monoclinic Sr2ScSbO6, temperature: 100 / r²SCAN / lattice contribution to the thermal conductivity at 100 K, maximized over direction (Boltzmann equation, r2SCAN functional) 12.71 W/(m·K) / directionally averaged lattice thermal conductivity κ_l at 100 K for a monoisotopic composition (Peierls–Boltzmann equation, r2SCAN) 11.35 W/(m·K) / Γ_4ph/Γ_total of heat-carrying phonons at 100 K (r2SCAN, BTE) 4.9 % / thermal-conductivity-weighted median phonon mean free path at 100 K from r2SCAN BTE calculations 119.5 nm / phononic thermal conductivity κ_ph parallel to the crystallographic a axis at 100 K from the BTE at the r2SCAN level 10.84 W/(m·K) / lattice thermal conductivity along the b axis at 100 K (BTE, r2SCAN) 12.71 W/(m·K)